| Compound | Symmetry | System | Method | Remark | Result |
|---|---|---|---|---|---|
| CaSr<sub>2</sub> | I4/mmm | - | HISS | - | mean Fermi velocity ⟨v<sub>F</sub>⟩ 4.173 10⁵ m/s |
| GaAg3 | P-6m2 | - | LDA+SOC | doubtful | mean Fermi velocity ⟨v<sub>F</sub>⟩ 11.11 10⁵ m/s |
| CuLaAs<sub>2</sub> | R-3m | - | LDA | doubtful | mean Fermi velocity ⟨v<sub>F</sub>⟩ 5.075 10⁵ m/s |
| ZnAgPt<sub>2</sub> | P4/mmm | - | AM05 | doubtful | mean Fermi velocity ⟨v<sub>F</sub>⟩ 9.227 10⁵ m/s |
| CuSr<sub>2</sub>Si | R3m | cell parameters taken from Sr<sub>2</sub>CuGa | PBEsol | doubtful | mean Fermi velocity ⟨v<sub>F</sub>⟩ 2.504 10⁵ m/s |
| HfNbC2 | R-3m | +3% biaxial strain in the (11-20) plane | PBEsol | - | mean Fermi velocity ⟨v<sub>F</sub>⟩ 6.105 10⁵ m/s; ħω_p (directional average) 5.632 eV; product of resistivity and electron mean free path, averaged over directions 10.42 10⁻¹⁶ Ω m²; ΔE vs. the undeformed cell 37.68 meV atom⁻¹; mean in-plane stress σ<sub>∥</sub> (positive = tensile) 16.68 GPa |
| Ni<sub>2</sub>RuW | P4/mmm | - | HSE06 | doubtful | mean Fermi velocity ⟨v<sub>F</sub>⟩ 3.207 10⁵ m/s |
| NiAs-type ScTe | P63/mmc | +2% uniaxial strain along [1-100] | PBEsol | doubtful | mean Fermi velocity ⟨v<sub>F</sub>⟩ 3.018 10⁵ m/s |
| CsCl-type CaPd | Pm-3m | - | PBEsol | doubtful | mean Fermi velocity ⟨v<sub>F</sub>⟩ 4.515 10⁵ m/s |
| Zn<sub>3</sub>Hf | P4/mmm | - | LDA | doubtful | mean Fermi velocity ⟨v<sub>F</sub>⟩ 6.537 10⁵ m/s |
| ZnSbAs<sub>2</sub> | Cm | - | PBEsol | doubtful | mean Fermi velocity ⟨v<sub>F</sub>⟩ 7.407 10⁵ m/s |
| Ru<sub>2</sub>SiP | P4/mmm | - | HISS | doubtful | mean Fermi velocity ⟨v<sub>F</sub>⟩ 7.094 10⁵ m/s |
| Pt<sub>2</sub>MoW | Pmmm | cell parameters taken from WMoRh<sub>2</sub> | r2SCAN | doubtful | mean Fermi velocity ⟨v<sub>F</sub>⟩ 3.590 10⁵ m/s |
| CuZnBa<sub>2</sub> | P4/mmm | - | MS1 | doubtful | mean Fermi velocity ⟨v<sub>F</sub>⟩ 3.663 10⁵ m/s |
| PtZnAg2 | P-6m2 | on the lattice of PtAuAg2 | LDA | doubtful | mean Fermi velocity ⟨v<sub>F</sub>⟩ 8.524 10⁵ m/s |
| CuCd<sub>3</sub> | Pmm2 | cell parameters taken from Ag<sub>3</sub>Cu | HSE06 | doubtful | mean Fermi velocity ⟨v<sub>F</sub>⟩ 13.26 10⁵ m/s |
| ZnLa<sub>2</sub>Ca | P4/mmm | - | r2SCAN | doubtful | mean Fermi velocity ⟨v<sub>F</sub>⟩ 2.553 10⁵ m/s |
| ZnNiSc<sub>2</sub> | P4/mmm | - | MS0 | doubtful | mean Fermi velocity ⟨v<sub>F</sub>⟩ 4.747 10⁵ m/s |
| SrLiCu2 | R-3m | - | sX-LDA | - | mean Fermi velocity ⟨v<sub>F</sub>⟩ 7.374 10⁵ m/s |
| In | Cmcm | - | LDA (VWN) | doubtful | mean Fermi velocity ⟨v<sub>F</sub>⟩ 13.31 10⁵ m/s |
| Zn<sub>2</sub>AlIn | P4/mmm | - | optB88-vdW | doubtful | mean Fermi velocity ⟨v<sub>F</sub>⟩ 10.06 10⁵ m/s |
| Nb2PtPd | P4/mmm | - | optB88-vdW | doubtful | mean Fermi velocity ⟨v<sub>F</sub>⟩ 4.892 10⁵ m/s |
| L1₂-ordered AgPt<sub>3</sub> | - | +1.6% [001] uniaxial strain, lateral dimensions fixed | WC | - | mean Fermi velocity ⟨v<sub>F</sub>⟩ 4.125 10⁵ m/s |
| AlZn<sub>3</sub> | Cmmm | - | r²SCAN+SOC | - | mean Fermi velocity ⟨v<sub>F</sub>⟩ 14.09 10⁵ m/s |